Calculated properties

[G0W0@ωB97X-D3(BJ)//ωB97X-D3(BJ)] gaseous ReBr5, name: rhenium pentabromide (remark: not checked against measurements): ionization energy of occupied level 13, counted from the highest, degenerate levels grouped = 13.9 eV, ionization energy of occupied level 14, counted from the highest, degenerate levels grouped = 14.4 eV, ionization energy of occupied level 15, counted from the highest, degenerate levels grouped = 23.5 eV, ionization energy of occupied level 16, counted from the highest, degenerate levels grouped = 23.8 eV, ionization energy of occupied level 17, counted from the highest, degenerate levels grouped = 24.7 eV, ionization energy of occupied level 18, counted from the highest, degenerate levels grouped = 25.1 eV
[DFT (r2SCAN)] V2AlC [P63/mmc], Sb on Al's site: μ(Sb) = 0 Bohr magnetons, relaxation volume = 5.1 Å3, nearest Sb–V separation = 2.73 Å, nearest Sb–Al separation = 2.98 Å